Computed values

| Formula | Symmetry | Case | Theory | Result |
|---|---|---|---|---|
| La2Rh4NiPdB2 | I4/mmm | -1.5% uniaxial strain along [001] | r²SCAN+rVV10+SOC | density of states within about 0.2 eV of the Fermi level 0.140 states/eV per atom; energy relative to the unstrained cell 2.439 meV/atom; uniaxial stress, positive in tension -3.496 GPa |
| kotulskite (PdTe) | P63/mmc | -0.75% uniaxial strain along [0001] | v2-sregTM | density of states within about 0.2 eV of the Fermi level 0.529 states/eV per atom |